Computed values

compound & system & theory & remark & result \\
\hline
single gas-phase pair of neutral Sb and Xe atoms & lowest state found, referenced to the free atoms & scalar-relativistic ωB97M-V & not checked against measurements & interaction energy (2.4 Å apart) 2.683 eV; interaction energy (2.6 Å apart) 1.691 eV; interaction energy (2.8 Å apart) 1.276 eV; interaction energy (3 Å apart) 0.761 eV; interaction energy (3.25 Å apart) 0.343 eV; interaction energy (3.5 Å apart) 0.136 eV \\
monoclinic Ga2O3 & Li-on-Ga substitution (LiGa), Ga site with 4 O ligands, mean bond length 1.84 Å, net spin moment 1 μB when the charge is -1 and 0 μB when it is -2, metastable geometry at charge -2 & HSE06 hybrid DFT & such energies were too low in their lab check & vertical emission energy if radiative (electron capture at charge -1) 1.04 eV; vertical photoionization energy (electron release from charge -2) 3.46 eV \\
amorphous In-Ga-Zn oxide (In:Ga:Zn = 2:1:3) & O atom (bonded to 3 In and 1 Ga; 3.50 Å from the defect) at interstitial H (charge -1; as a hydroxyl; nearest metals Zn at 2.4 Å, Ga at 2.5 Å, In at 2.7 Å, In at 2.7 Å and In at 2.7 Å) & r2SCAN meta-GGA & not checked against measurements; a learned potential made the glass; metals trap two of the electrons, and in HSE06 such forms are almost never as stable as charge +1; includes a lasting rearrangement of the glass; without the cell's charged background, about 0.2 eV higher per unit of positive charge; with the core hole its sign may differ & initial-state O 1s binding-energy shift (relative to its element's mean in the defect-free film) 0.42 eV; initial-state O 1s binding-energy shift (relative to the same atom without the defect) -0.06 eV \\
amorphous phase of In-Ga-Zn-O with 2:1:1 cation stoichiometry & O atom (bonded to 3 In and 1 Zn at 2.10 to 2.15 Å), sample 7, generated by quenching, no defect introduced & HSE06 on r2SCAN geometries & such values missed their lab check; a learned potential made the glass; the sign means little, as η is near 1 & quadrupole coupling C_Q of ¹⁷O 2.77 MHz \\